compound	symmetry	system	functional	result
sodium thiophosphate	-	(001) film, ~14 Å thick, indexed on the ordered crystal's axes, outermost S replaced by O	GGA-PBEsol	computed smallest direct gap 2.381 eV
Zn4GeSiO8	I-4	neutral Cu at an interstitial site (Cu_i), 28-atom supercell, referenced to the pure elements	GGA-PBEsol	formation energy 3.45 eV